Computed values

## non-crystalline InGaZnO4 formed by cooling at 3 kelvin per picosecond, O atom (bonded to 2 In, 1 Ga and 1 Zn; 3.10 Å from the defect) at interstitial H (charge -1; as H on metal; nearest metals Zn at 1.6 Å, Zn at 1.8 Å, Ga at 3.0 Å, Zn at 3.4 Å and Zn at 3.4 Å)
LAK on r²SCAN geometries results
remark: such values missed their lab check; a learned potential made the glass; usually not the lowest form at this charge; includes a lasting rearrangement of the glass
quadrupole coupling C_Q of ¹⁷O: -2.46 MHz

## α-cristobalite SiO2(101) surface with 4.9 single silanols/nm², etch step (*O)3SnF + HF(g) → (*O)2SnF2···*OH (HF adding across the Sn-O back bond; Sn in place of the reacting Si atom), supercell cross-section 1.63 nm²
transition-state theory on RPBE//r²SCAN+rVV10 results
remark: r2SCAN+rVV10 missed its lab check on barriers
log10 of the rate of crossing the barrier in s⁻¹ (from the gas at 1 Torr, per free site, 25 °C): 1.8
log10 of the rate of crossing the barrier in s⁻¹ (from the gas at 1 Torr, per free site, 250 °C): 2.0
log10 of the rate of crossing the barrier in s⁻¹ (from the gas at 1 Torr, per free site, 600 °C): 2.1